Computed values

revM11 run on CsSnBr3 (space group P4/mbm) finished: median optical excitation energy = 10.76 eV